{"compound": "InGaZnO₄ (amorphous)", "system": "O atom (bonded to 3 In and 1 Ga; 3.34 Å from the defect) at an O vacancy holding two H (charge +2; as one H on metal and a hydroxyl; the missing O was bonded to 3 In; nearest metals In at 2.0 Å, In at 2.1 Å, In at 2.3 Å, Zn at 3.1 Å and In at 3.2 Å)", "method": "LAK on r2SCAN geometries", "remark": "such values missed their lab check; a learned potential made the glass", "C_Q(¹⁷O) [MHz]": 2.53}